Calculated properties

[r²SCAN+rVV10//rev-vdW-DF2] bond scission in HCOOH* to give HCO* and OH* on Ru(0001) with a pre-existing CH2CHCH2 adlayer of density 2.9 nm⁻², supercell area of 1.02 nm² (remark: not checked against measurements; an adsorbed state may be short-lived): ΔE of reaction with adsorbates at infinite separation = -0.70 eV